Calculated properties

Ta2MnPd8 in C2/m
functional: r²SCAN
minimum tantalum–palladium bond distance d_min: 2.64 Å
minimum manganese–palladium bond distance d_min: 2.73 Å

La2(HPO3)3·2H2O in P-1
functional: r²SCAN
minimum hydrogen–oxygen bond distance d_min: 0.96 Å
minimum hydrogen–phosphorus bond distance d_min: 1.40 Å
minimum phosphorus–oxygen bond distance d_min: 1.51 Å
minimum lanthanum–oxygen bond distance d_min: 2.40 Å

C4H8N10O6 in P21/c
functional: r2SCAN+rVV10
minimum hydrogen–oxygen bond distance d_min: 0.97 Å
minimum hydrogen–nitrogen bond distance d_min: 1.03 Å
minimum oxygen–nitrogen bond distance d_min: 1.23 Å
minimum carbon–nitrogen bond distance d_min: 1.31 Å

Ba2Pd4InGa3 in P-4m2
functional: r²SCAN
minimum palladium–gallium bond distance d_min: 2.56 Å
minimum palladium–indium bond distance d_min: 2.71 Å
minimum barium–palladium bond distance d_min: 3.42 Å

fcc Y in Fm-3m
functional: r²SCAN
closest Y–Y contact distance: 3.61 Å

Ta4Rh5As5 in I-4
functional: r²SCAN
minimum rhodium–arsenic bond distance d_min: 2.50 Å
minimum tantalum–rhodium bond distance d_min: 2.51 Å

MnRuAl2 in P4/mmm
functional: r²SCAN
minimum ruthenium–aluminum bond distance d_min: 2.58 Å
minimum manganese–aluminum bond distance d_min: 2.65 Å

HfVSe4 in P2/m
functional: r2SCAN+rVV10
minimum vanadium–selenium bond distance d_min: 2.53 Å
minimum hafnium–selenium bond distance d_min: 2.63 Å

LiAmSe2 in R-3m
functional: r²SCAN
minimum lithium–selenium bond distance d_min: 2.88 Å
minimum americium–selenium bond distance d_min: 2.91 Å

K2PaF6 in P42/mnm
functional: r²SCAN
minimum protactinium–fluorine bond distance d_min: 2.20 Å
minimum potassium–fluorine bond distance d_min: 2.59 Å

LaScS3 in Pnma
functional: r²SCAN
minimum scandium–sulfur bond distance d_min: 2.50 Å
minimum lanthanum–sulfur bond distance d_min: 2.98 Å

Rb2Sn2(NH3) in P21/c
functional: r2SCAN+rVV10
minimum nitrogen–hydrogen bond distance d_min: 1.02 Å
closest Sn–Sn contact distance: 2.91 Å
minimum rubidium–nitrogen bond distance d_min: 3.01 Å